Calculated properties

At the GGA-PBE level, tetragonal Br1 I1 K6 O2 (P4/mmm) shows an E_f of -1.3 eV per atom. At the PBE+U level, rhombohedral Cr1 O13 Pb4 V3 (R3m) shows an E_f of -2.0 eV per atom. According to SevenNet-0 (machine-learned potential), hexagonal Ba1 Ni4 Pb1 Si2 (P-6m2) has an E_f of -0.3 eV per atom. At the LDA level, a 2D sheet of Ge1 Se4 Sn1 (remark: doubtful: it includes the strain energy of another functional's geometry) shows an E_f of -0.2 eV per atom. According to GGA-PBE, hexagonal Ge1 La2 (P6_3/mmc) has an E_f of -0.5 eV per atom. At the PBE+U level, orthorhombic Gd2 Pd3 Si5 (Ibam) shows an E_f of -0.8 eV per atom. According to LDA, cubic perovskite CaNiH3 has an E_f of -0.7 eV per atom. At the PBE+D3(BJ) level, trigonal Mg1 O3 Zn2 (P3m1) (ordering with P3m1 symmetry, 17% of pairs unlike) (remark: doubtful: it includes the strain energy of another functional's geometry) shows an E_f of -1.9 eV per atom.